Crystal & Space group & Case & Theory & Remark & Result \\
\hline
Ba$_3$NpTi$_2$O$_9$ & P$\bar{3}$m1, No. 164 & - & r2SCAN+U & - & V$_{zz}$(Ti) 0.25 ×10²¹ V/m²; EFG asymmetry parameter η at the Ti site 0.00; Ti quadrupolar coupling constant C$_Q$ (absolute value) 1.52 MHz; highest-frequency Ti NQR line 0.326 MHz \\
C$_{11}$H$_{12}$Cl$_3$N$_2$O$_2$PS & P$\bar{1}$, No. 2 & - & HSE06 & - & calculated E$_{gap}$ 4.26 eV \\
Ti$_2$MnCoPt$_2$Al$_2$ & P$\bar{4}$m2, No. 115 & - & r²SCAN & - & average Bader volume per Ti atom 9.1 Å³; average Bader volume per Mn atom 14.5 Å³; average Bader volume per Co atom 14.7 Å³; average Bader volume per Pt atom 25.5 Å³; average Bader volume per Al atom 6.0 Å³ \\
nickel disulfide & R$\bar{3}$m, No. 166 & - & r2SCAN+rVV10 & - & ε″ (interband, 0.5 eV) 2.2; ε″ (interband, 0.75 eV) 9.7; ε″ (interband, 1 eV) 14; ε″ (interband, 1.25 eV) 25; ε″ (interband, 1.5 eV) 25; ε″ (interband, 2 eV) 24 \\
LaZr$_2$Pt$_2$ & I4/mmm, No. 139 & - & r²SCAN & - & n(Pt 5d) per atom summed over filled states 8.8; occupied Pt 5d band center relative to the Fermi level -4.29 eV \\
Tl3As2Br9 & Cm & - & HSE06 & - & calculated E$_{gap}$ 2.50 eV \\
Sr2Ru2Rh3B4 & Fmmm & - & r²SCAN & - & ω$_p$ 3.18 eV; rms electron group velocity at E$_F$ 3.60 ×10⁵ m/s; ρλ 19.1 ×10⁻¹⁶ Ω m²; minimum plasma energy ħω_p 2.68 eV; maximum plasma energy ħω_p 3.62 eV; resistivity scaling figure of merit ρλ for the best axis 16.4 ×10⁻¹⁶ Ω m² \\
gold difluoride & Immm, No. 71 & - & r2SCAN+rVV10 & - & m$_h$* (∥ a) 1.7 m_e; hole effective mass along the b axis 20 m_e; m$_h$* (∥ c) 20 m_e \\
Zr$_5$Si$_2$As & I4/mcm, No. 140 & - & r²SCAN & - & average Bader volume per Zr atom 16.8 Å³; average Bader volume per Si atom 21.6 Å³; average Bader volume per As atom 25.9 Å³ \\
CsBiCr$_2$O$_8$ & C2/m, No. 12 & - & r2SCAN shifted to the HSE06 gap & - & photon energy hν at the 1 per micron onset of direct absorption 3.19 eV; calculated optical absorption onset relative to E$_g$ 0.40 eV; photon energy hν at the 10 per micron onset of direct absorption 3.37 eV; α at 589 nm (direct transitions only) 0.00 per μm; ideal solar cell efficiency for a 0.5 μm thick absorber with direct absorption only 2.4 % \\
SrMgAg$_2$Al$_2$ & P$\bar{3}$m1, No. 164 & - & r²SCAN & - & V$_{zz}$(Sr) -2.82 ×10²¹ V/m²; EFG asymmetry parameter η at the Sr site 0.00; Sr quadrupolar coupling constant C$_Q$ (absolute value) 20.8 MHz; highest-frequency Sr NQR line 3.46 MHz; V$_{zz}$(Mg) 0.64 ×10²¹ V/m²; EFG asymmetry parameter η at the Mg site 0.00 \\
Cu$_2$InGaS$_4$ & I$\bar{4}$, No. 82 & - & r²SCAN & - & Pugh ratio (K/G) 2.45; longitudinal sound velocity v$_L$ 5.16 km s⁻¹; sound velocity v$_T$ (shear mode) 2.65 km s⁻¹; average sound speed v$_{avg}$ 2.97 km s⁻¹; Debye temperature (Θ$_D$) 326 K; minimum lattice thermal conductivity κ$_{min}$ 0.79 W/m-K \\
DyPdIn & P$\bar{6}$2m, No. 189 & - & r²SCAN & - & elastic constant C$_{11}$ 136 GPa; elastic constant C$_{12}$ 83.0 GPa; elastic constant C$_{13}$ 83.0 GPa; elastic constant C$_{33}$ 110 GPa; elastic constant C$_{44}$ 45.2 GPa \\
Bi12RuO20 & I23 & 99Ru Mössbauer spectrum & r²SCAN & - & ruthenium isomer shift referenced to metallic ruthenium -0.21 mm/s; signed quadrupole coupling constant (QCC) of Ru 0.00 mm/s \\
AuAlTe2 & Ibam & - & r2SCAN+rVV10 & - & electron effective mass m* (in-plane) 0.22 m_e; conduction-band density-of-states effective mass 0.25 m_e; 300 K effective density of conduction-band states N$_C$ 3.1e+18 per cm³; energy separation between the two lowest conduction bands 1.11 eV; effective hole mass 0.38 m_e; in-plane hole effective mass 0.35 m_e \\
CsAgF$_2$ & Cmcm, No. 63 & - & r2SCAN shifted to the HSE06 gap & - & index of refraction for a-polarized light (589 nm) 1.67; refractive index along the b axis at 589 nm 1.66; index of refraction along c at a wavelength of 589 nm 1.69 \\
CaZnGe & P6$_3$/mmc, No. 194 & - & r²SCAN & metallic, and in good metals electrons carry most of the heat & Pugh ratio (K/G) 1.23; longitudinal sound velocity v$_L$ 5.09 km s⁻¹; sound velocity v$_T$ (shear mode) 3.18 km s⁻¹; average sound speed v$_{avg}$ 3.51 km s⁻¹; Debye temperature (Θ$_D$) 375 K; minimum lattice thermal conductivity κ$_{min}$ 0.82 W/m-K \\
Cs$_2$PbMnCl$_6$ & Fm$\bar{3}$m, No. 225 & - & HSE06 & - & calculated E$_{gap}$ 4.04 eV \\
Sr$_2$InNbO$_6$ & P2$_1$/c, No. 14 & - & r²SCAN & - & hole effective mass at 12° from the normal to the bc plane 2.7 m_e; hole effective mass at 12° from the c axis 3.0 m_e; hole effective mass along the b axis 3.2 m_e \\
Ti$_2$FeRhSb$_2$ & R3m, No. 160 & - & r²SCAN & - & n(Sb 5s) per atom summed over filled states 1.5; occupied Sb 5s band center relative to the Fermi level -10.24 eV; n(Sb 5p) per atom summed over filled states 3.7; occupied Sb 5p band center relative to the Fermi level -3.66 eV \\
Ca$_6$In$_5$Ge & Cmmm, No. 65 & - & r²SCAN & - & calcium 3d density of states at the Fermi energy per eV per calcium atom 0.26; indium 5s density of states at the Fermi energy per eV per indium atom 0.046; indium 5p density of states at the Fermi energy per eV per indium atom 0.45; germanium 4s density of states at the Fermi energy per eV per germanium atom 0.030; germanium 4p density of states at the Fermi energy per eV per germanium atom 0.51 \\
Ca$_6$AgGa & I4/mmm, No. 139 & - & r²SCAN & - & λ$_{dip}$ (reflectance) 400 nm; R at the reflectance dip 36 % \\
V$_2$Rh$_9$Zn & P4/mmm, No. 123 & - & r²SCAN & - & bulk modulus K 256 GPa \\
Ba2GaAsO & P21/m & - & r2SCAN+rVV10 & - & n(As 4s) per atom summed over filled states 1.7; occupied As 4s band center relative to the valence band maximum -10.16 eV; n(As 4p) per atom summed over filled states 4.3; occupied As 4p band center relative to the valence band maximum -1.92 eV; n(O 2p) per atom summed over filled states 5.1; occupied O 2p band center relative to the valence band maximum -4.00 eV \\
ordered IrGa$_{0.8}$Al$_{0.2}$ & P4/mmm, No. 123 & - & r²SCAN & - & iridium 5d density of states at the Fermi energy per eV per iridium atom 0.51; gallium 4s density of states at the Fermi energy per eV per gallium atom 0.056; gallium 4p density of states at the Fermi energy per eV per gallium atom 0.10; aluminum 3p density of states at the Fermi energy per eV per aluminum atom 0.075 \\
Ba$_6$AuIn & R$\bar{3}$, No. 148 & - & r²SCAN & - & n(Ba 5p) per atom summed over filled states 6.0; occupied Ba 5p band center relative to the valence band maximum -14.74 eV; n(Au 5d) per atom summed over filled states 9.8; occupied Au 5d band center relative to the valence band maximum -4.85 eV; n(In 5s) per atom summed over filled states 1.8; occupied In 5s band center relative to the valence band maximum -5.07 eV \\
Ti$_4$Mo$_3$Rh & Pmmm, No. 47 & - & r²SCAN & - & elastic constant C$_{11}$ 253 GPa; elastic constant C$_{12}$ 150 GPa; elastic constant C$_{13}$ 160 GPa; elastic constant C$_{22}$ 240 GPa; elastic constant C$_{23}$ 168 GPa; elastic constant C$_{33}$ 247 GPa \\
Bi4Pd6O19 & I23 & - & r²SCAN & - & R(450 nm) 38 %; R(550 nm) 37 %; R(633 nm) 34 %; R(650 nm) 34 % \\
Y$_2$Ga$_3$ & Cmcm, No. 63 & - & r²SCAN & metallic, and in good metals electrons carry most of the heat & Pugh ratio (K/G) 1.37; longitudinal sound velocity v$_L$ 5.12 km s⁻¹; sound velocity v$_T$ (shear mode) 3.12 km s⁻¹; average sound speed v$_{avg}$ 3.44 km s⁻¹; Debye temperature (Θ$_D$) 365 K; minimum lattice thermal conductivity κ$_{min}$ 0.80 W/m-K \\
Mg3CrAu12 & P4/mmm & - & r²SCAN & metallic, and in good metals electrons carry most of the heat & Pugh ratio (K/G) 4.80; longitudinal sound velocity v$_L$ 3.32 km s⁻¹; sound velocity v$_T$ (shear mode) 1.34 km s⁻¹; average sound speed v$_{avg}$ 1.52 km s⁻¹; Debye temperature (Θ$_D$) 175 K; minimum lattice thermal conductivity κ$_{min}$ 0.50 W/m-K \\
Sr$_2$RhPdSn$_4$ & Amm2, No. 38 & - & r²SCAN & - & bulk modulus K 59 GPa \\
Na3La2PuSe6 & C2/m & - & r2SCAN+rVV10 & - & site-projected magnetic moment of Pu 4.82 Bohr magnetons \\